Q: What does DD-PBE0 on HSE06 geometries give for a complex of a Ca-on-Ga substitution and a Cd-on-Ga substitution in α-gallium nitride (q = +1, S = 3/2, approximately C1 symmetry) (remark: a state with opposed spins is lower; the ground state is unsure)?
A: The net spin on all the Ca atoms is 0.07 electrons, the net spin on all the Cd atoms is 0.06 electrons, the net spin on all the Ga atoms is -0.06 electrons and the net spin on all the N atoms is 2.93 electrons.